Calculated properties

r2SCAN meta-GGA gives TiV3Co4Ge4 [Pm, #6] a mean distance from the Ti site to its 15 nearest neighbours of 2.838 Å.